GGA-PBEsol predicts that CdZn4S3Te2 in R3m has a directional harmonic mean hole mass ⟨1/mh*⟩⁻¹ of 0.220 m₀, a Hill-averaged shear modulus GH of 24.52 GPa, a Young's modulus E in the Hill approximation of 64.76 GPa, a stiffness matrix element C11 of 94.12 GPa and a stiffness matrix element C12 of 44.37 GPa.